Crystal, Symmetry, System, Functional, Result
HfNbCN, R3m, "+3% uniaxial strain along [1-100], other dimensions held", CHGNet 0.3.0 (machine-learned potential), E_strain 11.38 meV per atom; longitudinal stress in uniaxial tension (+) or compression (−) 10.23 GPa
CuSn4AuBi4, C2, "+2.4% biaxial strain in the (001) plane, other dimensions held", SevenNet-0 (machine-learned potential), E_strain 8.009 meV per atom; average in-plane stress (tensile positive) 1.770 GPa
PbSb2O6-type CaSb2O6, P-31m, "+2.4% biaxial strain in the (10-10) plane, other dimensions held", CHGNet 0.3.0 (machine-learned potential), E_strain 8.968 meV per atom; average in-plane stress (tensile positive) 3.963 GPa
ordered Sn0.125Si0.875C, R3m, +1% uniaxial strain along [11-20], PET-OMAD-S (machine-learned potential), E_strain 1.277 meV per atom; longitudinal stress in uniaxial tension (+) or compression (−) 3.759 GPa
KLaSn2O6, P4/mmm, -1.5% uniaxial strain along [001], PBEsol, E_strain 2.664 meV per atom; longitudinal stress in uniaxial tension (+) or compression (−) -4.109 GPa
ordered SnS0.6Se1.4, P3m1, "+3% biaxial strain in the (0001) plane, other dimensions held", SevenNet-0+D3(BJ) (machine-learned potential), E_strain 15.80 meV per atom; average in-plane stress (tensile positive) 3.280 GPa
ordered Mg0.5Cd0.25Zn0.25O, P4mm, +1.6% uniaxial strain along [110], PBEsol, E_strain 1.263 meV per atom; longitudinal stress in uniaxial tension (+) or compression (−) 2.476 GPa
AsF5, I4/m, "+1.6% biaxial strain in the (001) plane, other dimensions held", PBE+D3(BJ), E_strain -0.816 meV per atom; average in-plane stress (tensile positive) 0.296 GPa
GeSi2O6, C222, +0.8% biaxial strain in the (001) plane, rigid-ion Morse (force field), E_strain 0.774 meV per atom; average in-plane stress (tensile positive) 1.036 GPa
ThRu2, Fd-3m, "+2% biaxial strain in the (001) plane, other dimensions held", CHGNet 0.3.0 (machine-learned potential), E_strain 8.792 meV per atom; average in-plane stress (tensile positive) 4.000 GPa
half-Heusler ScNiBi, F-43m, -1.6% biaxial strain in the (001) plane, SevenNet-0 (machine-learned potential), E_strain 4.622 meV per atom; average in-plane stress (tensile positive) -2.336 GPa
InTe, -, "atomically thin sheet, +2% biaxial strain in its plane", MACE-MPA-0 (machine-learned potential), E_strain 5.260 meV per atom; average in-plane stress (tensile positive) 0.964 N/m
wurtzite GaAs, -, +1.5% biaxial strain in the (0001) plane, PET-OMAD-S (machine-learned potential), E_strain 4.756 meV per atom; average in-plane stress (tensile positive) 2.164 GPa
wurtzite GaN, P63mc, "+4.5% biaxial strain in the (0001) plane, other dimensions held", MACE-MPA-0 (machine-learned potential), E_strain 54.81 meV per atom; average in-plane stress (tensile positive) 14.73 GPa
TaNbRu5Co, Immm, "+3% uniaxial strain along [100], other dimensions held", MACE-MPA-0 (machine-learned potential), E_strain 15.08 meV per atom; longitudinal stress in uniaxial tension (+) or compression (−) 10.61 GPa
ordered Mg0.5Zn0.5Si0.5Ge0.5O3, R3, -0.5% uniaxial strain along [0001], rigid-ion Morse (force field), E_strain 0.231 meV per atom; longitudinal stress in uniaxial tension (+) or compression (−) -1.551 GPa
zinc-blende CdSe, F-43m, +0.75% biaxial strain in the (111) plane, Stillinger-Weber (force field), E_strain 1.092 meV per atom; average in-plane stress (tensile positive) 0.834 GPa
rutile (TiO2), -, -0.5% biaxial strain in the (001) plane, PBEsol, E_strain 0.634 meV per atom; average in-plane stress (tensile positive) -1.868 GPa
AgCuCl2, P3m1, +2.4% biaxial strain in the (0001) plane, MACE-MPA-0+D3(BJ) (machine-learned potential), E_strain 2.072 meV per atom; average in-plane stress (tensile positive) 0.642 GPa
SnPb2S3, Immm, +1.5% biaxial strain in the (001) plane, LAK, E_strain 3.707 meV per atom; average in-plane stress (tensile positive) 1.440 GPa
ordered Ba0.5Sr0.5Hf0.5Ti0.5O3, Pmmm, -0.5% biaxial strain in the (001) plane, PBE, E_strain 0.811 meV per atom; average in-plane stress (tensile positive) -1.689 GPa
PtSe2, -, "sheet, +1.2% uniaxial strain in its plane, at right angles to a shortest lattice vector", PET-OMat-S (machine-learned potential), "E_strain 1.037 meV per atom; σ_2D (uniaxial, tensile positive) 0.688 N/m"
Ge3SSeTe, Cm, +2.25% shear strain between [010] and [001], PBE, E_strain 1.700 meV per atom; shear stress σ_s 0.991 GPa
wurtzite ZnS, P6_3mc, +2% biaxial strain in the (0001) plane, PET-MAD-S 1.6 (machine-learned potential), E_strain 7.167 meV per atom; average in-plane stress (tensile positive) 2.864 GPa